Calculated properties

We ran r2SCAN on a F–F defect pair (F_{O}–F_{O}) in wurtzite BeO (net charge 0 e) (remark: such values missed their lab check, which had only other elements; functionals differ on Be's initial-state shifts) and found that its Be 1s binding energy shift relative to defect-free bulk in the initial-state approximation (single atom 1.4 Å from the defect centre) is -0.19 eV, its Be 1s binding energy shift relative to defect-free bulk in the initial-state approximation (single atom 2.0 Å from the defect centre) is 0.90 eV, its Be 1s binding energy shift relative to defect-free bulk in the initial-state approximation (single atom 2.1 Å from the defect centre) is 0.66 eV, its beryllium 1s initial-state core-level shift (CLS) in binding energy with respect to the pristine crystal, for the one atom with the lower value among 2 inequivalent types 2.2 Å from the center of the defect is 0.22 eV, its initial-state Be 1s core-level binding energy shift relative to the pristine crystal for an atom 2.2 Å from the defect center (higher value of 2 inequivalent site types at that distance) is 0.51 eV and its Be 1s binding energy shift relative to defect-free bulk in the initial-state approximation (single atom 2.9 Å from the defect centre) is 0.30 eV.